Calculated properties

Task: estimate the r2SCAN with half a core hole result for an O atom (neighbours Zn at 2.04 Å (which has 4 O), Zn at 2.04 Å (5 O), In at 2.11 Å (6 O), In at 2.21 Å (6 O)) in amorphous oxide of In and Zn in the atomic ratio 1:3 (no defects, quench #2, broadening = 1 eV, energy calibrated to expt. ZnO peak) (remark: such values missed their lab check; a learned potential made the glass).
Answer: O K-edge absorption threshold (taken at a cross-section of 0.25 Mb) 531.52 eV, O K-edge XAS centroid (528–548 eV) 538.38 eV, O K-edge XAS peak position (1st of 2 peaks) 533.6 eV and hν at the 2nd of 2 O K-edge absorption maxima 538.8 eV

Q: What does r2SCAN with half a core hole give for a random O atom in amorphous multicomponent oxide with In, Ga and Zn cations in a mole ratio of 3:1:1 (pristine) (remark: such values missed their lab check; a learned potential made the glass)?
A: The site-averaged O K-edge XANES onset energy (32 sites, 0.25 Mb cross-section criterion, 1 eV broadening, energy scale aligned with the measured ZnO peak) is 531.71 eV, the photon energy at which the O K-edge absorption cross-section rises to 0.25 Mb (lowest of 32 sites, 1 eV broadening, calibrated on the experimental ZnO peak) is 530.55 eV, the photon energy at which the O K-edge absorption cross-section rises to 0.25 Mb (highest of 32 sites, 1 eV broadening, calibrated on the experimental ZnO peak) is 533.06 eV, the 1σ(E_onset) for O K-edge absorption over 32 sites is 0.52 eV, the ⟨E_onset⟩ of O K-edge XAS over the 8 sites bound to 2 In and 1 Ga (σ = 0.25 Mb, 1 eV smearing, energy scale set by the measured ZnO peak) is 531.87 eV and the mean O K-edge absorption onset over the 3 sites bonded to 2 In, 1 Ga and 1 Zn (cross-section threshold 0.25 Mb, 1 eV broadening, calibrated to the measured ZnO peak) is 532.18 eV.

Task: estimate the r2SCAN with a full core hole result for an O atom (of a hydroxyl; neighbours Zn at 1.94 Å (which has 4 O), In at 2.15 Å (5 O), In at 2.30 Å (5 O); H at 1.016 Å; 1.02 Å from the defect) at interstitial H (charge +1; as a hydroxyl; nearest metals In at 2.5 Å, Ga at 2.5 Å, Zn at 2.5 Å, In at 2.5 Å and In at 3.0 Å) in amorphous InGaZnO₄ (a-InGaZnO₄) (1 eV smearing, energy calibration from the experimental ZnO peak position) (remark: such values missed their lab check; a learned potential made the glass).
Answer: O K-edge absorption threshold (taken at a cross-section of 0.25 Mb) 533.44 eV, O K-edge XAS centroid (528–548 eV) 539.69 eV, O K-edge XAS peak position (1st of 2 peaks) 536.7 eV and hν at the 2nd of 2 O K-edge absorption maxima 540.0 eV

Q: What does LAK with a full core hole on r2SCAN geometries give for an O atom (neighbours In at 2.12 Å (which has 5 O), In at 2.19 Å (6 O), In at 2.22 Å (6 O), Ga at 2.22 Å (5 O)) in amorphous oxide of In and Ga in the atomic ratio 1:1 (no defects, quench #2, broadening = 1 eV, energy calibrated to expt. ZnO peak) (remark: such values missed their lab check; a learned potential made the glass)?
A: The O K-edge absorption threshold (taken at a cross-section of 0.25 Mb) is 531.22 eV, the O K-edge XAS centroid (528–548 eV) is 538.25 eV, the O K-edge XAS peak position (1st of 2 peaks) is 532.5 eV and the hν at the 2nd of 2 O K-edge absorption maxima is 539.5 eV.

Task: estimate the r2SCAN with a full core hole result for an O atom (neighbours Ga at 1.84 Å (which has 4 O), Ga at 1.84 Å (4 O), In at 2.20 Å (6 O)) in amorphous multicomponent oxide with In, Ga and Zn cations in a mole ratio of 4:2:3 (no defects, quench #3, broadening = 1 eV, energy calibrated to expt. ZnO peak) (remark: such values missed their lab check; a learned potential made the glass).
Answer: O K-edge absorption threshold (taken at a cross-section of 0.25 Mb) 532.71 eV, O K-edge XAS centroid (528–548 eV) 538.46 eV, O K-edge XAS peak position (1st of 3 peaks) 535.3 eV, hν at the 2nd of 3 O K-edge absorption maxima 537.6 eV and O K-edge absorption peak energy (3rd of 3 peaks) 545.7 eV

Q: What does LAK with a full core hole on r2SCAN geometries give for an O atom (neighbours In at 2.02 Å (which has 5 O), In at 2.06 Å (6 O), In at 2.20 Å (6 O)) in amorphous multicomponent oxide with In, Ga and Zn cations in a mole ratio of 4:1:1 (no defects, quench #1, broadening = 1 eV, energy calibrated to expt. ZnO peak) (remark: such values missed their lab check; a learned potential made the glass)?
A: The O K-edge absorption threshold (taken at a cross-section of 0.25 Mb) is 530.93 eV, the O K-edge XAS centroid (528–548 eV) is 538.32 eV, the O K-edge XAS peak position (1st of 2 peaks) is 532.8 eV and the hν at the 2nd of 2 O K-edge absorption maxima is 540.0 eV.

Task: estimate the LAK with a full core hole on r2SCAN geometries result for an O atom (neighbours Ga at 1.83 Å (which has 4 O), Zn at 1.96 Å (4 O), In at 2.24 Å (6 O)) in amorphous In-Ga-Zn oxide (In:Ga:Zn = 1:3:6) (defect-free, quenched sample 4, rearranged to a lower form, 1 eV broadening, energy scale calibrated to ZnO's measured peak) (remark: such values missed their lab check; a learned potential made the glass).
Answer: O K-edge absorption threshold (taken at a cross-section of 0.25 Mb) 531.60 eV, O K-edge XAS centroid (528–548 eV) 538.61 eV, O K-edge XAS peak position (1st of 3 peaks) 532.8 eV, hν at the 2nd of 3 O K-edge absorption maxima 541.1 eV and O K-edge absorption peak energy (3rd of 3 peaks) 547.2 eV

Task: estimate the r2SCAN with a full core hole result for an O atom (neighbours Zn at 1.90 Å (which has 4 O), In at 2.03 Å (6 O), In at 2.05 Å (6 O)) in amorphous In-Ga-Zn oxide (In:Ga:Zn = 3:1:2) (defect-free, quenched sample 4, rearranged to a lower form, 1 eV broadening, energy scale calibrated to ZnO's measured peak) (remark: such values missed their lab check; a learned potential made the glass).
Answer: O K-edge absorption threshold (taken at a cross-section of 0.25 Mb) 531.58 eV, O K-edge XAS centroid (528–548 eV) 538.30 eV, O K-edge XAS peak position (1st of 2 peaks) 533.2 eV and hν at the 2nd of 2 O K-edge absorption maxima 539.1 eV

Q: What does r2SCAN with a full core hole give for an O atom (neighbours Zn at 1.97 Å (which has 4 O), Ga at 1.98 Å (5 O), Zn at 2.01 Å (4 O), Zn at 2.05 Å (4 O)) in amorphous In-Ga-Zn oxide (In:Ga:Zn = 1:1:4) (defect-free, quenched sample 2, 1 eV broadening, energy scale calibrated to ZnO's measured peak) (remark: such values missed their lab check; a learned potential made the glass)?
A: The O K-edge absorption threshold (taken at a cross-section of 0.25 Mb) is 532.16 eV, the O K-edge XAS centroid (528–548 eV) is 538.72 eV, the O K-edge XAS peak position (1st of 3 peaks) is 534.5 eV, the hν at the 2nd of 3 O K-edge absorption maxima is 537.8 eV and the O K-edge absorption peak energy (3rd of 3 peaks) is 540.2 eV.

Q: What does LAK with a full core hole on r2SCAN geometries give for an O atom (neighbours In at 2.08 Å (which has 5 O), In at 2.18 Å (6 O), In at 2.20 Å (5 O)) in amorphous In₂O₃ (a-In₂O₃) (no defects, quench #1, broadening = 1 eV, energy calibrated to expt. ZnO peak) (remark: such values missed their lab check; a learned potential made the glass)?
A: The O K-edge absorption threshold (taken at a cross-section of 0.25 Mb) is 531.27 eV, the O K-edge XAS centroid (528–548 eV) is 538.10 eV, the O K-edge XAS peak position (1st of 2 peaks) is 533.0 eV and the hν at the 2nd of 2 O K-edge absorption maxima is 538.6 eV.

Task: estimate the r2SCAN with a full core hole result for an O atom (neighbours Zn at 1.95 Å (which has 4 O), Zn at 2.04 Å (4 O), In at 2.05 Å (5 O), In at 2.14 Å (6 O)) in amorphous multicomponent oxide with In, Ga and Zn cations in a mole ratio of 1:1:2 (no defects, quench #1, broadening = 1 eV, energy calibrated to expt. ZnO peak) (remark: such values missed their lab check; a learned potential made the glass).
Answer: O K-edge absorption threshold (taken at a cross-section of 0.25 Mb) 531.58 eV, O K-edge XAS centroid (528–548 eV) 538.86 eV, O K-edge XAS peak position (1st of 4 peaks) 534.2 eV, hν at the 2nd of 4 O K-edge absorption maxima 538.4 eV, O K-edge absorption peak energy (3rd of 4 peaks) 541.2 eV and oxygen K-edge absorption peak energy (4th of 4 peaks) 546.3 eV

Q: What does LAK with a full core hole on r2SCAN geometries give for an O atom (of a hydroxyl; neighbours In at 2.18 Å (which has 5 O), In at 2.25 Å (5 O), In at 2.29 Å (6 O); H at 1.007 Å; 1.01 Å from the defect) at interstitial H (charge +1; as a hydroxyl; nearest metals In at 2.5 Å, In at 2.7 Å, In at 2.7 Å, Ga at 2.8 Å and Ga at 2.9 Å) in amorphous oxide of In and Ga in the atomic ratio 3:1 (1 eV smearing, energy calibration from the experimental ZnO peak position) (remark: such values missed their lab check; a learned potential made the glass; includes a lasting rearrangement of the glass)?
A: The O K-edge absorption threshold (taken at a cross-section of 0.25 Mb) is 533.43 eV, the O K-edge XAS centroid (528–548 eV) is 539.38 eV, the O K-edge XAS peak position (1st of 2 peaks) is 537.7 eV and the hν at the 2nd of 2 O K-edge absorption maxima is 540.1 eV.

Q: What does LAK with a full core hole on r2SCAN geometries give for an O atom (neighbours Zn at 2.00 Å (which has 4 O), Zn at 2.02 Å (4 O), In at 2.18 Å (5 O), In at 2.25 Å (6 O); 2.7 Å from the defect) at an O vacancy (charge 0; the missing O was bonded to 2 Ga and 1 Zn; nearest metals Ga at 1.4 Å, Ga at 1.7 Å, Zn at 2.0 Å, Zn at 3.0 Å and In at 3.2 Å) in amorphous multicomponent oxide with In, Ga and Zn cations in a mole ratio of 2:1:2 (1 eV smearing, energy calibration from the experimental ZnO peak position) (remark: such values missed their lab check; a learned potential made the glass)?
A: The O K-edge absorption threshold (taken at a cross-section of 0.25 Mb) is 531.86 eV, the O K-edge XAS centroid (528–548 eV) is 538.08 eV, the O K-edge XAS peak position (1st of 2 peaks) is 533.5 eV and the hν at the 2nd of 2 O K-edge absorption maxima is 537.9 eV.

Task: estimate the r2SCAN with a full core hole result for an O atom (neighbours Ga at 1.96 Å (which has 5 O), In at 2.03 Å (5 O), In at 2.18 Å (5 O), In at 2.35 Å (6 O)) in amorphous multicomponent oxide with In, Ga and Zn cations in a mole ratio of 2:1:1 (no defects, quench #1, broadening = 1 eV, energy calibrated to expt. ZnO peak) (remark: such values missed their lab check; a learned potential made the glass).
Answer: O K-edge absorption threshold (taken at a cross-section of 0.25 Mb) 531.81 eV, O K-edge XAS centroid (528–548 eV) 538.56 eV, O K-edge XAS peak position (1st of 5 peaks) 533.0 eV, hν at the 2nd of 5 O K-edge absorption maxima 534.8 eV, O K-edge absorption peak energy (3rd of 5 peaks) 537.1 eV and oxygen K-edge absorption peak energy (4th of 5 peaks) 538.8 eV

Task: estimate the r2SCAN with half a core hole result for an O atom (neighbours Ga at 1.86 Å (which has 5 O), Zn at 1.91 Å (4 O), In at 2.06 Å (5 O); 2.53 Å from the defect) at an O vacancy (charge +2; the missing O was bonded to 1 In and 2 Ga; nearest metals In at 1.8 Å, Ga at 1.9 Å, Ga at 2.2 Å, Ga at 3.5 Å and Zn at 3.7 Å) in amorphous multicomponent oxide with In, Ga and Zn cations in a mole ratio of 1:2:1 (1 eV smearing, energy calibration from the experimental ZnO peak position) (remark: such values missed their lab check; a learned potential made the glass; includes a lasting rearrangement of the glass).
Answer: O K-edge absorption threshold (taken at a cross-section of 0.25 Mb) 531.40 eV, O K-edge XAS centroid (528–548 eV) 539.24 eV, O K-edge XAS peak position (1st of 6 peaks) 534.3 eV, hν at the 2nd of 6 O K-edge absorption maxima 536.5 eV, O K-edge absorption peak energy (3rd of 6 peaks) 538.4 eV and oxygen K-edge absorption peak energy (4th of 6 peaks) 541.4 eV

Q: What does r2SCAN with half a core hole give for an O atom (neighbours Zn at 1.97 Å (which has 4 O), In at 2.12 Å (6 O), In at 2.16 Å (6 O), Zn at 2.22 Å (5 O)) in amorphous oxide of In and Zn in the atomic ratio 1:1 (no defects, quench #2, broadening = 1 eV, energy calibrated to expt. ZnO peak) (remark: such values missed their lab check; a learned potential made the glass)?
A: The O K-edge absorption threshold (taken at a cross-section of 0.25 Mb) is 531.61 eV, the O K-edge XAS centroid (528–548 eV) is 538.33 eV, the O K-edge XAS peak position (1st of 3 peaks) is 533.8 eV, the hν at the 2nd of 3 O K-edge absorption maxima is 538.7 eV and the O K-edge absorption peak energy (3rd of 3 peaks) is 544.2 eV.

Q: What does LAK with a full core hole on r2SCAN geometries give for an O atom (neighbours Zn at 1.94 Å (which has 4 O), In at 2.14 Å (6 O), In at 2.22 Å (5 O), Ga at 2.24 Å (5 O)) in amorphous In-Ga-Zn oxide (In:Ga:Zn = 2:2:1) (defect-free, quenched sample 1, 1 eV broadening, energy scale calibrated to ZnO's measured peak) (remark: such values missed their lab check; a learned potential made the glass)?
A: The O K-edge absorption threshold (taken at a cross-section of 0.25 Mb) is 531.58 eV, the O K-edge XAS centroid (528–548 eV) is 538.17 eV, the O K-edge XAS peak position (1st of 4 peaks) is 533.5 eV, the hν at the 2nd of 4 O K-edge absorption maxima is 536.6 eV, the O K-edge absorption peak energy (3rd of 4 peaks) is 539.6 eV and the oxygen K-edge absorption peak energy (4th of 4 peaks) is 544.4 eV.

Task: estimate the r2SCAN with a full core hole result for an O atom (of a hydroxyl; neighbours Zn at 2.12 Å (which has 4 O), In at 2.19 Å (5 O), In at 2.20 Å (6 O); H at 0.982 Å; 0.98 Å from the defect) at interstitial H (charge +1; as a hydroxyl; nearest metals In at 2.5 Å, In at 2.6 Å, Zn at 2.8 Å, In at 3.1 Å and Ga at 3.3 Å) in amorphous multicomponent oxide with In, Ga and Zn cations in a mole ratio of 10:1:1 (1 eV smearing, energy calibration from the experimental ZnO peak position) (remark: such values missed their lab check; a learned potential made the glass).
Answer: O K-edge absorption threshold (taken at a cross-section of 0.25 Mb) 533.74 eV, O K-edge XAS centroid (528–548 eV) 539.06 eV, O K-edge XAS peak position (1st of 3 peaks) 535.5 eV, hν at the 2nd of 3 O K-edge absorption maxima 537.4 eV and O K-edge absorption peak energy (3rd of 3 peaks) 540.4 eV

Task: estimate the r2SCAN with half a core hole result for an O atom (neighbours Ga at 1.81 Å (which has 4 O), Zn at 1.99 Å (5 O), Zn at 2.03 Å (4 O)) in amorphous multicomponent oxide with In, Ga and Zn cations in a mole ratio of 1:3:2 (lower-energy rearrangement of defect-free quenched sample 1, with a broadening of 1 eV, photon energies calibrated to the peak measured for ZnO) (remark: such values missed their lab check; a learned potential made the glass).
Answer: O K-edge absorption threshold (taken at a cross-section of 0.25 Mb) 531.48 eV, O K-edge XAS centroid (528–548 eV) 538.92 eV, O K-edge XAS peak position (1st of 2 peaks) 534.8 eV and hν at the 2nd of 2 O K-edge absorption maxima 540.7 eV